Calculated properties

Compound	Space group	Case	Theory	Remark	Substitution energy [eV]
La2C2N4O	C2/c	bromine on the oxygen site, on 1 of 6 sublattice sites	r2SCAN	-	5.58
NiPt2Ti3Ge3	Imm2	aluminum on the germanium site (next to 2 Ni, 2 Pt and 6 Ti), on 1 of 12 sublattice sites	r2SCAN	-	0.73
Ir3V	Pm-3m	tin on the vanadium site, on 1 of 8 sublattice sites	r2SCAN	-	1.80
CaC2-type barium peroxide	-	aluminum on the oxygen site, on 1 of 32 sublattice sites	PBEsol	-	4.35
GaIn8Ca2	Cmmm	cadmium on the indium site (site 3 of 3), on 1 of 24 sublattice sites	HSE06	-	0.02
Sn2Ge3SSe4	Cm	Al substituting for Sn (next to 6 Se), 1 in 6	WC	doubtful: it includes the strain energy of another functional's geometry	0.11
ZnSr2O3	Pnma	bromine on the oxygen site (site 1 of 3), on 1 of 24 sublattice sites	r2SCAN+D4	-	4.43
dicobalt boride	I4/mcm	beryllium on the cobalt site, on 1 of 16 sublattice sites	HSE06	doubtful: the cell isn't fully relaxed	-0.59
BiSb3S6	P21/m	Ge substituting for Sb (site 1 of 3), 1 in 12	r2SCAN+rVV10	-	0.75
NiIr4La2Ge3	P-4m2	indium on the iridium site (site 1 of 3), on 1 of 12 sublattice sites	r2SCAN	-	1.94
D019 Ir3Mo	-	silicon on the iridium site, on 1 of 18 sublattice sites	r2SCAN+rVV10	-	0.56
Li2Ba2SbBi	P-6m2	Se substituting for Bi, 1 in 4	PBEsol	-	-1.04
MoZr4HfN6	P3m1	oxygen on the nitrogen site (site 4 of 6), on 1 of 24 sublattice sites	PBEsol	-	-1.57
MgZr12Al3	P4/mmm	In substituting for Al (site 2 of 2), 1 in 6	HSE06	doubtful: it includes the strain energy of another functional's geometry	0.14
Co6BGe2	P-62m	zinc on the germanium site, on 1 of 6 sublattice sites	PET-OMat-S (machine-learned potential)	-	0.57
NaBa4B3N6	Im-3m	C substituting for N, 1 in 12	HSE06	doubtful: the run may have ended in a false, metastable or unconverged electronic or spin state	4.10
B3P2Sb	P3m1	sulfur on the phosphorus site (site 4 of 4), on 1 of 16 sublattice sites	SevenNet-l3i5 (machine-learned potential)	-	0.39
SnRu2U2	P4/mbm	bismuth on the tin site, on 1 of 6 sublattice sites	LDA+SOC	doubtful: it includes the strain energy of another functional's geometry	0.61
Zn2KRb3Ge2	Pm	cesium on the rubidium site (site 3 of 3), on 1 of 12 sublattice sites	r2SCAN	-	-0.01
r-Al2Ti	-	tin on the titanium site, on 1 of 8 sublattice sites	optB88-vdW	doubtful: it includes the strain energy of another functional's geometry	3.05
Al5Ga	P-3m1	germanium on the gallium site, on 1 of 4 sublattice sites	MS2	doubtful: it includes the strain energy of another functional's geometry	0.26
vanadium aluminum carbide MAX phase	P63/mmc	copper on the vanadium site, on 1 of 16 sublattice sites	r2SCAN+rVV10	-	2.59
ZnAg2GeS4	Pmn21	mercury on the zinc site, on 1 of 4 sublattice sites	PBEsol	-	1.20
α-dicobalt silicide	-	tin on the cobalt site (site 1 of 2), on 1 of 16 sublattice sites	MS0	doubtful: it includes the strain energy of another functional's geometry	2.43